{"compound": "MgMnRhPt", "space_group": "F-43m", "system": "(110) surface, 8.6 Å film", "method": "HSE06 hybrid DFT", "remark": "doubtful: it includes the strain energy of another functional's geometry", "surface energy [J/m^2]": 1.69}
{"compound": "triclinic indium mercury telluride (In6HgTe4)", "space_group": "P-1", "method": "MS-PBEl", "remark": "doubtful: it includes the strain energy of another functional's geometry", "ΔHf [eV atom⁻¹]": -0.16}
{"compound": "rhombohedral Ag-In-Sn compound Ag12In6Sn", "space_group": "R-3", "system": "neutral In antisite on the Ag site (10-fold site), 38-atom cell", "method": "HSE06 hybrid DFT", "density of states within about 0.4 eV of the Fermi energy [states/eV per atom]": 0.241}
{"compound": "hexagonal yttrium rhodium silicide (Y2Rh3Si)", "space_group": "P6_3/mmc", "system": "(10-10) face, 14.2 Å film", "method": "PET-OMat-S (machine-learned potential)", "surface energy [J/m^2]": 1.43}